Computed values

At the detailed balance with unit sticking on RPBE//rev-vdW-DF2 level, Cl(ads) on Mo(111) (remark: the same calculation in rev-vdW-DF2 missed its lab check on binding energies) shows a log₁₀ of the desorption rate coefficient in s⁻¹ at 200 °C of -27.2, a log₁₀ of the desorption rate coefficient in s⁻¹ at 300 °C of -20.1 and a log₁₀ of the desorption rate coefficient in s⁻¹ at 400 °C of -15.0.
According to detailed balance with unit sticking on RPBE//rev-vdW-DF2, adsorbed SiCl<sub>2</sub> on Co/Si-terminated CoSi(100) (remark: the same calculation in rev-vdW-DF2 missed its lab check on binding energies) has a log₁₀ of the desorption rate coefficient in s⁻¹ at 200 °C of 1.5, a log₁₀ of the desorption rate coefficient in s⁻¹ at 300 °C of 4.1 and a log₁₀ of the desorption rate coefficient in s⁻¹ at 400 °C of 6.0.
According to detailed balance with unit sticking on RPBE//rev-vdW-DF2, N<sub>2</sub>H<sub>4</sub>* on Ru(10-11) (remark: the same calculation in rev-vdW-DF2 missed its lab check on binding energies) has a log₁₀ of the desorption rate coefficient in s⁻¹ at 200 °C of 7.7, a log₁₀ of the desorption rate coefficient in s⁻¹ at 300 °C of 9.3 and a log₁₀ of the desorption rate coefficient in s⁻¹ at 400 °C of 10.4.
At the detailed balance with unit sticking on rev-vdW-DF2 level, Ir(CH2CHCHCH2)Cp adsorbed on Ir(111) (remark: this method missed its lab check on binding energies) shows a log₁₀ of the desorption rate coefficient in s⁻¹ at 200 °C of 7.4, a log₁₀ of the desorption rate coefficient in s⁻¹ at 300 °C of 9.2 and a log₁₀ of the desorption rate coefficient in s⁻¹ at 400 °C of 10.5.
At the detailed balance with unit sticking on RPBE//rev-vdW-DF2 level, adsorbed CH<sub>3</sub>NH<sub>2</sub> on Ni/Si-terminated NiSi(111) (remark: the same calculation in rev-vdW-DF2 missed its lab check on binding energies) shows a log₁₀ of the desorption rate coefficient in s⁻¹ at 200 °C of 8.6, a log₁₀ of the desorption rate coefficient in s⁻¹ at 300 °C of 10.0 and a log₁₀ of the desorption rate coefficient in s⁻¹ at 400 °C of 10.9.
At the detailed balance with unit sticking on optB88-vdW//rev-vdW-DF2 level, the Si-terminated MoSi<sub>2</sub>(10-11) slab (hexagonal bulk structure) with HCl adsorbed (remark: the same calculation in rev-vdW-DF2 missed its lab check on binding energies; some starts fell apart, so it may be short-lived) shows a log₁₀ of the desorption rate coefficient in s⁻¹ at 200 °C of 11.2, a log₁₀ of the desorption rate coefficient in s⁻¹ at 300 °C of 11.6 and a log₁₀ of the desorption rate coefficient in s⁻¹ at 400 °C of 11.9.
According to detailed balance with unit sticking on optB88-vdW//rev-vdW-DF2, SiCl<sub>3</sub>CH<sub>3</sub> on Ni-terminated δ-Ni<sub>2</sub>Si(100), indexed with b < a < c (remark: the same calculation in rev-vdW-DF2 missed its lab check on binding energies) has a log₁₀ of the desorption rate coefficient in s⁻¹ at 200 °C of 5.7, a log₁₀ of the desorption rate coefficient in s⁻¹ at 300 °C of 7.6 and a log₁₀ of the desorption rate coefficient in s⁻¹ at 400 °C of 8.8.
According to detailed balance with unit sticking on rev-vdW-DF2, CH<sub>3</sub>Br on N-terminated ε-TaN(10-11) (remark: this method missed its lab check on binding energies) has a log₁₀ of the desorption rate coefficient in s⁻¹ at 200 °C of 2.3, a log₁₀ of the desorption rate coefficient in s⁻¹ at 300 °C of 4.5 and a log₁₀ of the desorption rate coefficient in s⁻¹ at 400 °C of 6.0.
At the detailed balance with unit sticking on RPBE//rev-vdW-DF2 level, CH<sub>2</sub>CNH* on Rh(111) (remark: the same calculation in rev-vdW-DF2 missed its lab check on binding energies) shows a log₁₀ of the desorption rate coefficient in s⁻¹ at 200 °C of 5.9, a log₁₀ of the desorption rate coefficient in s⁻¹ at 300 °C of 8.1 and a log₁₀ of the desorption rate coefficient in s⁻¹ at 400 °C of 9.6.
At the detailed balance with unit sticking on rev-vdW-DF2 level, adsorbed CH<sub>3</sub>I on N/Ti-terminated TiN(100) (remark: this method missed its lab check on binding energies) shows a log₁₀ of the desorption rate coefficient in s⁻¹ at 200 °C of 10.0, a log₁₀ of the desorption rate coefficient in s⁻¹ at 300 °C of 10.8 and a log₁₀ of the desorption rate coefficient in s⁻¹ at 400 °C of 11.3.
According to detailed balance with unit sticking on r2SCAN+rVV10//rev-vdW-DF2, SiF<sub>3</sub>I(ads) on IrSi(011) (b < a < c setting) with outermost Si layer (remark: the same calculation in rev-vdW-DF2 missed its lab check on binding energies) has a log₁₀ of the desorption rate coefficient in s⁻¹ at 200 °C of 11.3, a log₁₀ of the desorption rate coefficient in s⁻¹ at 300 °C of 12.1 and a log₁₀ of the desorption rate coefficient in s⁻¹ at 400 °C of 12.6.
At the detailed balance with unit sticking on r2SCAN+rVV10//rev-vdW-DF2 level, AlCpI2 adsorbed on Al/Ni-terminated NiAl(110) (remark: the same calculation in rev-vdW-DF2 missed its lab check on binding energies; some starts fell apart, so it may be short-lived) shows a log₁₀ of the desorption rate coefficient in s⁻¹ at 200 °C of -3.2, a log₁₀ of the desorption rate coefficient in s⁻¹ at 300 °C of 0.3 and a log₁₀ of the desorption rate coefficient in s⁻¹ at 400 °C of 2.8.
At the detailed balance with unit sticking on RPBE//rev-vdW-DF2 level, adsorbed H<sub>2</sub>O on Al/Ir-terminated IrAl(110) (remark: the same calculation in rev-vdW-DF2 missed its lab check on binding energies) shows a log₁₀ of the desorption rate coefficient in s⁻¹ at 200 °C of 13.4, a log₁₀ of the desorption rate coefficient in s⁻¹ at 300 °C of 13.6 and a log₁₀ of the desorption rate coefficient in s⁻¹ at 400 °C of 13.8.
At the detailed balance with unit sticking on RPBE//rev-vdW-DF2 level, CuI on Al-terminated θ-CuAl<sub>2</sub>(001) (remark: the same calculation in rev-vdW-DF2 missed its lab check on binding energies) shows a log₁₀ of the desorption rate coefficient in s⁻¹ at 200 °C of -10.5, a log₁₀ of the desorption rate coefficient in s⁻¹ at 300 °C of -5.9 and a log₁₀ of the desorption rate coefficient in s⁻¹ at 400 °C of -2.7.
At the detailed balance with unit sticking on rev-vdW-DF2 level, Pt(MeCp)(CH3)3 adsorbed on Pt(111) (remark: this method missed its lab check on binding energies) shows a log₁₀ of the desorption rate coefficient in s⁻¹ at 200 °C of 3.3, a log₁₀ of the desorption rate coefficient in s⁻¹ at 300 °C of 6.0 and a log₁₀ of the desorption rate coefficient in s⁻¹ at 400 °C of 7.8.
At the detailed balance with unit sticking on optB88-vdW//rev-vdW-DF2 level, adsorbed CH<sub>3</sub>CHCH<sub>2</sub> on Al/Co-terminated CoAl(110) (remark: the same calculation in rev-vdW-DF2 missed its lab check on binding energies) shows a log₁₀ of the desorption rate coefficient in s⁻¹ at 200 °C of 4.8, a log₁₀ of the desorption rate coefficient in s⁻¹ at 300 °C of 7.0 and a log₁₀ of the desorption rate coefficient in s⁻¹ at 400 °C of 8.6.
According to detailed balance with unit sticking on rev-vdW-DF2, CH3CCC(CH3)O adsorbed on Al/Rh-terminated RhAl(110) (remark: this method missed its lab check on binding energies) has a log₁₀ of the desorption rate coefficient in s⁻¹ at 200 °C of -9.7, a log₁₀ of the desorption rate coefficient in s⁻¹ at 300 °C of -4.6 and a log₁₀ of the desorption rate coefficient in s⁻¹ at 400 °C of -1.1.
According to detailed balance with unit sticking on RPBE//rev-vdW-DF2, CpH adsorbed on W(110) (remark: the same calculation in rev-vdW-DF2 missed its lab check on binding energies) has a log₁₀ of the desorption rate coefficient in s⁻¹ at 200 °C of 5.0, a log₁₀ of the desorption rate coefficient in s⁻¹ at 300 °C of 7.2 and a log₁₀ of the desorption rate coefficient in s⁻¹ at 400 °C of 8.8.
According to detailed balance with unit sticking on r2SCAN+rVV10//rev-vdW-DF2, CH<sub>3</sub>OH* on Al-terminated RuAl(100) (remark: the same calculation in rev-vdW-DF2 missed its lab check on binding energies) has a log₁₀ of the desorption rate coefficient in s⁻¹ at 200 °C of 7.8, a log₁₀ of the desorption rate coefficient in s⁻¹ at 300 °C of 9.2 and a log₁₀ of the desorption rate coefficient in s⁻¹ at 400 °C of 10.1.
At the detailed balance with unit sticking on RPBE//rev-vdW-DF2 level, cyclo[C(CH3)(SiH3)CHCHCHCH] adsorbed on Sc/Si-terminated ScSi(010) (axes c < a < b) (remark: the same calculation in rev-vdW-DF2 missed its lab check on binding energies; the program warned about an electronic state) shows a log₁₀ of the desorption rate coefficient in s⁻¹ at 200 °C of 10.4, a log₁₀ of the desorption rate coefficient in s⁻¹ at 300 °C of 11.8 and a log₁₀ of the desorption rate coefficient in s⁻¹ at 400 °C of 12.8.
At the detailed balance with unit sticking on rev-vdW-DF2 level, SiH<sub>2</sub>I<sub>2</sub>* on Si-terminated NbSi<sub>2</sub>(10-12) (remark: this method missed its lab check on binding energies; an adsorbate has partly split; some starts fell apart, so it may be short-lived) shows a log₁₀ of the desorption rate coefficient in s⁻¹ at 200 °C of 0.8, a log₁₀ of the desorption rate coefficient in s⁻¹ at 300 °C of 3.5 and a log₁₀ of the desorption rate coefficient in s⁻¹ at 400 °C of 5.4.
At the detailed balance with unit sticking on rev-vdW-DF2 level, SiBrCl<sub>3</sub>* on Si-terminated Mo<sub>5</sub>Si<sub>3</sub>(110) (remark: this method missed its lab check on binding energies) shows a log₁₀ of the desorption rate coefficient in s⁻¹ at 200 °C of 12.5, a log₁₀ of the desorption rate coefficient in s⁻¹ at 300 °C of 13.1 and a log₁₀ of the desorption rate coefficient in s⁻¹ at 400 °C of 13.5.
According to detailed balance with unit sticking on rev-vdW-DF2, SiF<sub>3</sub>I* on Si-terminated Mo<sub>3</sub>Si(110) (remark: this method missed its lab check on binding energies) has a log₁₀ of the desorption rate coefficient in s⁻¹ at 200 °C of 11.5, a log₁₀ of the desorption rate coefficient in s⁻¹ at 300 °C of 12.2 and a log₁₀ of the desorption rate coefficient in s⁻¹ at 400 °C of 12.7.
At the detailed balance with unit sticking on rev-vdW-DF2 level, Al(N(CH3)2)2Cp adsorbed on Al/Sc-terminated Al3Sc(111) (remark: this method missed its lab check on binding energies) shows a log₁₀ of the desorption rate coefficient in s⁻¹ at 200 °C of -1.8, a log₁₀ of the desorption rate coefficient in s⁻¹ at 300 °C of 2.0 and a log₁₀ of the desorption rate coefficient in s⁻¹ at 400 °C of 4.7.
According to detailed balance with unit sticking on optB88-vdW//rev-vdW-DF2, cyclo[CH(SiI3)CHCHCHCH] adsorbed on Si-terminated C49-TiSi2(021) (axes a < c < b) (remark: the same calculation in rev-vdW-DF2 missed its lab check on binding energies) has a log₁₀ of the desorption rate coefficient in s⁻¹ at 200 °C of 5.3, a log₁₀ of the desorption rate coefficient in s⁻¹ at 300 °C of 7.8 and a log₁₀ of the desorption rate coefficient in s⁻¹ at 400 °C of 9.6.
According to detailed balance with unit sticking on rev-vdW-DF2, adsorbed CH<sub>3</sub>OH on Co/Si-terminated CoSi<sub>2</sub>(110) (remark: this method missed its lab check on binding energies) has a log₁₀ of the desorption rate coefficient in s⁻¹ at 200 °C of 9.8, a log₁₀ of the desorption rate coefficient in s⁻¹ at 300 °C of 10.9 and a log₁₀ of the desorption rate coefficient in s⁻¹ at 400 °C of 11.5.